Calculations on the reaction O-SiMe2(OMe)* + H2O → O-SiMe2(OH)* + MeOH (co-reactant's ligand exchange; following O-H* + SiMe2(OMe)2 → O-SiMe2(OMe)* + MeOH; the grafted Si is bonded to one O of the surface) on (101) face of α-cristobalite (SiO2) bearing 4.9 single silanols (≡Si–OH) per square nanometre (1.63 nm² supercell) with HSE06-D3(BJ)//r²SCAN+rVV10 yield a theoretical band gap of the thin slab before the reaction step (surface states included) of 7.08 eV, an E_HOMO − E_vac of the slab before the reaction step of -8.10 eV, a lowest unoccupied eigenvalue of the slab prior to the step (E_vac = 0) of -1.01 eV, a theoretical thin-slab E_g at the TS including surface states of 6.04 eV, a theoretical thin-slab band gap including surface states after the reaction and removal of any gaseous product of 7.06 eV and a top of the slab's occupied states referenced to vacuum after the step once any gaseous product has left of -8.26 eV.
With r²SCAN+rVV10, we obtain for the etch step (*Si)(*SiH)2SiH → the surface without it + SiH2(g) (SiH2 leaving, with its neighbour's H) on H-Si(110) surface with each top Si atom singly terminated (1.25 nm² surface cell) (remark: for the first to leave a perfect terrace; its k-points omit Γ, so the gap may be too wide) a theoretical thin-slab band gap including surface states after the reaction step and removal of any gaseous product of 1.24 eV.
With HSE06-D3(BJ)//r²SCAN+rVV10, we obtain for the etch step (*N)2Si(OH)2 + H2O(g) → (*N)Si(OH)3 + *NH (H2O breaking the Si-N back bond, with a neighbouring group of the surface as the proton's relay; once the site has reacted with 1 H2O; the site also has a dative bond to *NH2) on β-Si3N4(0001) with a mixed termination of 6.0 OH nm⁻² and 6.0 NH nm⁻² (1.50 nm² surface cell) (remark: includes the relief of any strain from the step before; one edge is a state of the slab's back; other bonds change too; the surface is metastable, as it has a lower form) a theoretical HOMO–LUMO gap of the thin slab with the reaction products adsorbed, including surface states of 5.05 eV.
Calculations on the etch step (*Ge)(*GeH)2Ge• + BCl3(g) → (*Ge)(*GeH)2GeCl + BCl2(g) (the dangling bond taking Cl from BCl3) on H-Ge(110) surface with each top Ge atom singly terminated (1.36 nm² surface cell) with HSE06-D3(BJ)//r²SCAN+rVV10 (remark: its k-points omit Γ, so the gap may be too wide) yield a theoretical initial thin-slab band gap including surface states of 1.14 eV, an E_HOMO − E_vac of the slab before reaction of -5.04 eV, a vacuum-referenced lowest unoccupied eigenvalue of the slab prior to the step of -3.90 eV, a theoretical E_g of the thin slab at the TS, surface states included of 2.33 eV, a theoretical thin-slab band gap including surface states after the reaction step and removal of any gaseous product of 2.47 eV and a top of the slab's occupied states relative to vacuum at the end of the step, with any evolved gas removed of -5.38 eV.
Calculations on the etch step (*Ge)GeCl3 → *GeCl + GeCl2(g) (GeCl2 leaving; once the site has reacted with 2 HCl) on dimerized Si0.5Ge0.5(100)-(2×1) with all dimer atoms singly capped by chlorine (at the Ge that loses its 2.15 Å and 2.49 Å bonds, starting from Cl at 2.15, 2.15, 2.16 Å and Ge at 2.49 Å, 1.22 nm² surface cell) with HSE06-D3(BJ)//r²SCAN+rVV10 (remark: includes the strain of a crowded layer; its k-points omit Γ, so the gap may be too wide; may include the relief of strain in an etched pit; one random arrangement of the alloy) yield a theoretical thin-slab band gap including surface states after the reaction step and removal of any gaseous product of 2.10 eV, a top of the slab's occupied states relative to vacuum at the end of the step, with any evolved gas removed of -6.62 eV and a slab LUMO energy vs. vacuum after reaction, with any gas-phase product removed of -4.52 eV.
With HSE06-D3(BJ)//r²SCAN+rVV10, we obtain for the reaction O-H* + In(NMe2)3 → O-In(NMe2)2* + HNMe2 (first ligand exchange) on α-Al2O3(0001) hydroxylated to 15.3 bridging OH/nm² (1.37 nm² supercell) a theoretical band gap of the thin slab before the reaction step (surface states included) of 5.65 eV, an E_HOMO − E_vac of the slab before the reaction step of -6.32 eV, a lowest unoccupied eigenvalue of the slab prior to the step (E_vac = 0) of -0.67 eV, a theoretical thin-slab E_g at the TS including surface states of 4.36 eV, a theoretical thin-slab band gap including surface states after the reaction and removal of any gaseous product of 4.04 eV and a top of the slab's occupied states referenced to vacuum after the step once any gaseous product has left of -5.05 eV.
Calculations on the etch step (*NH)2(*O)Si(OH) + HF(g) + H2O(g) → (*NH)2(*O)SiF + H2O(g) + H2O(g) (HF replacing OH, with H2O as the proton's relay) on amorphous Si2N2O surface with 1.7 NH2/nm², 3.4 OH/nm² and 3.4 NH/nm² (cleavage of the 1.62 Å bond of the Si initially coordinated by O at 1.62 and 1.66 Å and N at 1.70 and 1.73 Å, cell area 1.18 nm²) with HSE06-D3(BJ)//r²SCAN+rVV10 (remark: one patch of a glass that a learned potential made; one site of one small amorphous model; the surface is metastable, as it has a lower form) yield a theoretical initial thin-slab band gap including surface states of 5.19 eV, an E_HOMO − E_vac of the slab before reaction of -6.25 eV and a vacuum-referenced lowest unoccupied eigenvalue of the slab prior to the step of -1.06 eV.
With HSE06-D3(BJ)//r²SCAN+rVV10, we obtain for the reaction AsH2* + H* → AsH* + H2(g) (elimination from an adsorbed fragment; the group's H leaves with the other site's H) at two bonded surface atoms (Ga-AsH2 and P-H) on (110)-oriented GaP surface, otherwise free of adsorbates (1.25 nm² supercell) (remark: its k-points omit Γ, so the gap may be too wide) a theoretical band gap of the thin slab before the reaction step (surface states included) of 2.37 eV, an E_HOMO − E_vac of the slab before the reaction step of -6.03 eV, a lowest unoccupied eigenvalue of the slab prior to the step (E_vac = 0) of -3.66 eV, a theoretical thin-slab E_g at the TS including surface states of 1.86 eV, a theoretical thin-slab band gap including surface states after the reaction and removal of any gaseous product of 2.19 eV and a top of the slab's occupied states referenced to vacuum after the step once any gaseous product has left of -5.88 eV.
With HSE06-D3(BJ)//r²SCAN+rVV10, we obtain for the etch step *Al + *NH + HCl(g) + H2O(g) → *Al-Cl + *NH-H + H2O(g) (HCl splitting its H-Cl bond over Al and NH, with H2O as the proton's relay) on slab of AlN(10-10) with one NH2 adsorbed at each top-layer Al site and one H at each top-layer N site (0.93 nm² surface cell) a theoretical initial thin-slab band gap including surface states of 4.91 eV, an E_HOMO − E_vac of the slab before reaction of -5.93 eV, a vacuum-referenced lowest unoccupied eigenvalue of the slab prior to the step of -1.01 eV, a theoretical thin-slab band gap including surface states after the reaction step and removal of any gaseous product of 4.63 eV, a top of the slab's occupied states relative to vacuum at the end of the step, with any evolved gas removed of -6.24 eV and a slab LUMO energy vs. vacuum after reaction, with any gas-phase product removed of -1.61 eV.